Calculated properties

HSE06 on r2SCAN geometries run on added La atom in a-Nb2O5, Fermi level in the centre of the gap (remark: not checked against measurements; a learned potential made the glass) finished: most stable charge state = 3 e
DFT-r2SCAN run on an extra Ti atom in amorphous AlN, Fermi level at mid-gap (remark: not checked against measurements; a learned potential made the glass; an electronic state is unsure) finished: most stable charge state = 1 e
DD-PBE0 on r2SCAN geometries run on an extra Sb atom in hydrogenated amorphous silicon, with 10% H, Fermi level at mid-gap (remark: not checked against measurements; a learned potential made the glass; no lower charge was tried; the cell was lower at charge 0, which isn't counted; an electronic state is unsure) finished: most stable charge state = -1 e
HSE06 on r2SCAN geometries run on SiC (F-43m), Mg on Si's site at the C core of the Lomer edge dislocation, Burgers vector 1/2⟨110⟩, line along ⟨110⟩, glide plane (001), core structure: 5/7 ring, one defect per 12.3 Å of line (remark: not checked against measurements; the crystal between the cell's cores is strongly sheared) finished: most stable charge state (at the core, Fermi level at mid-gap) = -1 e, most stable charge state (in the bulk, Fermi level at mid-gap) = -1 e, transition level above the bulk valence band (-1/-2, at the core) = 1.16 eV, transition level above the bulk valence band (+1/0, in the bulk) = 0.48 eV, transition level above the bulk valence band (0/-1, in the bulk) = 0.80 eV, transition level above the bulk valence band (-1/-2, in the bulk) = 1.29 eV
r2SCAN+rVV10 on r2SCAN geometries run on added Mg atom in a-Ga2O3, Fermi level in the centre of the gap (remark: not checked against measurements; a learned potential made the glass) finished: most stable charge state = 2 e
HSE06 on r2SCAN geometries run on added Rh atom in a-Si2N2O, Fermi level in the centre of the gap (remark: not checked against measurements; a learned potential made the glass; no lower charge was tried; the guest binds to a flaw of the glass in some cells) finished: most stable charge state = 0.00 e
HSE06 on r2SCAN geometries run on added Ga atom in a-La2O3, Fermi level in the centre of the gap (remark: not checked against measurements; a learned potential made the glass; this method may prefer other sites) finished: most stable charge state = 3 e
r2SCAN+rVV10 on r2SCAN geometries run on added Ag atom in a-La2O3, Fermi level in the centre of the gap (remark: not checked against measurements; a learned potential made the glass) finished: most stable charge state = 1 e
DFT-r2SCAN run on added Rh atom in a-Sc2O3, Fermi level in the centre of the gap (remark: not checked against measurements; a learned potential made the glass) finished: most stable charge state = 1 e
PBEsol on r2SCAN geometries run on extra W atom in organosilicate glass (SiCOH), CH2 bridge fraction 25%, Fermi level in the centre of the gap (remark: not checked against measurements; the glass is a bond-switching model; no lower charge was tried) finished: most stable charge state = 0.00 e
PBEsol on r2SCAN geometries run on added Mg atom in a-Zn2SiO4, Fermi level in the centre of the gap (remark: not checked against measurements; a learned potential made the glass) finished: most stable charge state = 2 e
HSE06 on r2SCAN geometries run on added Ir atom in a-Ga2O3, Fermi level in the centre of the gap (remark: not checked against measurements; a learned potential made the glass) finished: most stable charge state = 3 e
DFT-r2SCAN run on an extra Ir atom in amorphous SiOCN with 11% H, Fermi level at mid-gap (remark: not checked against measurements; the glass is a bond-switching model) finished: most stable charge state = 0.00 e
PBEsol on r2SCAN geometries run on an extra Ni atom in organosilicate glass (SiCOH) with CH2 as a quarter of its bridges, Fermi level at mid-gap (remark: not checked against measurements; the glass is a bond-switching model) finished: most stable charge state = 0.00 e
r2SCAN+rVV10 on r2SCAN geometries run on an extra Co atom in amorphous Y2Si2O7, Fermi level at mid-gap (remark: not checked against measurements; a learned potential made the glass) finished: most stable charge state = 2 e
HSE06 on r2SCAN geometries run on AlN (P6_3mc, No. 186), interstitial N at the threading screw (c-type) dislocation, b = [0001], u = [0001], lowest-energy core of those found, linear defect density 1/(10.0 Å) (remark: not checked against measurements) finished: most stable charge state (at the core, Fermi level at mid-gap) = -1 e, most stable charge state (in the bulk, Fermi level at mid-gap) = -1 e, transition level above the bulk valence band (+1/-1, at the core) = 2.57 eV, transition level above the bulk valence band (+2/+1, in the bulk) = 0.40 eV, transition level above the bulk valence band (+1/0, in the bulk) = 2.19 eV, transition level above the bulk valence band (0/-1, in the bulk) = 2.71 eV